{"formula": "trigonal ZrCr2N3", "sg": "P-3m1, No. 164", "xc": "PET-OMat-S (machine-learned potential)", "GH [GPa]": 128.6, "Young's modulus (Voigt–Reuss–Hill average) [GPa]": 312.4, "elastic stiffness coefficient c11 [GPa]": 391.6, "elastic stiffness coefficient c12 [GPa]": 95.92, "elastic stiffness coefficient c13 [GPa]": 100.5, "elastic stiffness coefficient c33 [GPa]": 279.5}
{"formula": "orthorhombic HfZrTi2O8", "sg": "Pmmm, No. 47", "case": "under biaxial strain of -2% in the (001) plane", "xc": "PET-OMat-S (machine-learned potential)", "volume per atom [Å³/atom]": 11.5}
{"formula": "rhombohedral GeS", "sg": "R3m, No. 160", "xc": "GGA-PBEsol", "remark": "doubtful: it includes the strain energy of another functional's geometry", "ΔE relative to the B1 phase [meV per atom]": 0.08}
{"formula": "tetragonal HfTiGe2O8", "sg": "I-4m2, No. 119", "xc": "MACE-MPA-0 (machine-learned potential)", "volume per atom [Å³/atom]": 11.3}